When As substituting for Si in Nb4CoSi in P4/mcc (1 in 4) is calculated with PBEsol, the electronic DOS in a window of about ±0.4 eV centered on the Fermi energy is 0.884 states/eV per atom.
When Se on the C site (Se_C) in Hf2TiCN2 in P3m1 (on 1 of 4 sublattice sites) is calculated with PBEsol, the electronic DOS in a window of about ±0.4 eV centered on the Fermi energy is 0.294 states/eV per atom.
We ran PBEsol on CsBa in Pm-3m and found that its electronic DOS in a window of about ±0.4 eV centered on the Fermi energy is 1.692 states/eV per atom and its enthalpy of mixing ΔH_mix with respect to pure Im-3m barium and Im-3m cesium is 244.6 meV/atom.
We ran r2SCAN on a neutral Pt interstitial (Pt_i) in PtGe2 in Pnnm (24-site supercell) and found that its electronic DOS in a window of about ±0.4 eV centered on the Fermi energy is 0.285 states/eV per atom.
When TaWMoS6 in P3m1 is calculated with r²SCAN+D3(BJ)-ATM, the electronic DOS in a window of about ±0.4 eV centered on the Fermi energy is 0.230 states/eV per atom.
When neutral As on the Mg site (As_Mg) (site 1 of 7) in Mg10InAs in Amm2 (36-site supercell) is calculated with PBEsol, the electronic DOS in a window of about ±0.4 eV centered on the Fermi energy is 0.398 states/eV per atom.
When InAlAs2 in P-3m1 is calculated with r²SCAN+D3(BJ), the electronic DOS in a window of about ±0.4 eV centered on the Fermi energy is 0.316 states/eV per atom.
When Ru substituting for Fe in LaFe4Sb12 in Im-3 (25% Ru) is calculated with MS2 (remark: doubtful), the electronic DOS in a window of about ±0.4 eV centered on the Fermi energy is 0.226 states/eV per atom and the spin polarization near EF is -69.34 %.
When ScNbInC in P-6m2 is calculated with PBEsol, the electronic DOS in a window of about ±0.4 eV centered on the Fermi energy is 0.399 states/eV per atom.
When neutral Al on the Mo site (Al_Mo) in MoFe2Al in I4/mmm (32-site supercell) is calculated with r2SCAN, the electronic DOS in a window of about ±0.4 eV centered on the Fermi energy is 0.602 states/eV per atom, the total spin magnetic moment of the cell is 0.012 μB and the maximum spin magnetic moment on a single atom is 2.167 μB.
When In4O3Te3 in P1 is calculated with r2SCAN, the electronic DOS in a window of about ±0.4 eV centered on the Fermi energy is 0.033 states/eV per atom.
We ran r²SCAN+rVV10 on Al on the Co site (Al_Co) in CoCuSi2 in Pmc21 (on 1 of 8 sublattice sites) and found that its electronic DOS in a window of about ±0.4 eV centered on the Fermi energy is 0.341 states/eV per atom.
We ran PBE on Si substituting for Al (next to 6 Al and 6 Ta) in Ta3Al5 in P4/mmm (1 in 20) and found that its electronic DOS in a window of about ±0.4 eV centered on the Fermi energy is 0.459 states/eV per atom.
When H on the O site (H_O) in modified-fluorite RuO2 (on 1 of 16 sublattice sites) is calculated with PBEsol (remark: doubtful: the average over energy may be far from the value at the Fermi level itself, and can even change the other way), the electronic DOS in a window of about ±0.4 eV centered on the Fermi energy is 0.518 states/eV per atom.
We ran GFN1-xTB (tight binding) on Sc on the Mo site (Sc_Mo) in TiMoSe4 in P-6m2 (on 1 of 4 sublattice sites) (remark: doubtful: it relaxed to a cell whose proportions differ from the given one's by over 8%) and found that its electronic DOS in a window of about ±0.4 eV centered on the Fermi energy is 0.965 states/eV per atom.
When YScFe4 in F-43m is calculated with PBE, the electronic DOS in a window of about ±0.4 eV centered on the Fermi energy is 0.870 states/eV per atom, the spin polarization near EF is -4.83 % and the maximum spin magnetic moment on a single atom is 1.670 μB.
We ran PBE on the (11-20) surface of MnTe in P63/mmc (4.2 Å film) (remark: not the ground state) and found that its electronic DOS in a window of about ±0.4 eV centered on the Fermi energy is 0.770 states/eV per atom, its spin polarization near EF is 12.12 % and its maximum spin magnetic moment on a single atom is 3.933 μB.
When Ag on the Pd site (Ag_Pd) in Pd2Al3 in C2/m (biaxial ε∥ = -1.5% on (11-20), doping level 1/12) is calculated with revPBE, the electronic DOS in a window of about ±0.4 eV centered on the Fermi energy is 0.243 states/eV per atom.
We ran PBE+D3(BJ) on La on the Sr site (La_Sr) in a sheet of Sr2CuO2I2 (with 25% lanthanum) and found that its electronic DOS in a window of about ±0.4 eV centered on the Fermi energy is 0.090 states/eV per atom.
When rock-salt AlAs in Fm-3m is calculated with PBEsol, the electronic DOS in a window of about ±0.4 eV centered on the Fermi energy is 0.372 states/eV per atom.
We ran r2SCAN on P on the N site (P_N) in δ′-NbN in P63/mmc (with 25% phosphorus) and found that its electronic DOS in a window of about ±0.4 eV centered on the Fermi energy is 0.324 states/eV per atom.
When Sn2Pt2SSe7 in P3m1 is calculated with PBE+D3(BJ), the electronic DOS in a window of about ±0.4 eV centered on the Fermi energy is 0.173 states/eV per atom.
When Sr on the La site (Sr_La) (next to 2 In, 2 La, 12 Ru and 4 Si) in La2Ru6InSi3 in Pmm2 (on 1 of 4 sublattice sites) is calculated with vdW-DF-C09, the electronic DOS in a window of about ±0.4 eV centered on the Fermi energy is 0.816 states/eV per atom.
When V6GeSi in Pm-3 is calculated with r2SCAN (remark: doubtful), the electronic DOS in a window of about ±0.4 eV centered on the Fermi energy is 1.062 states/eV per atom.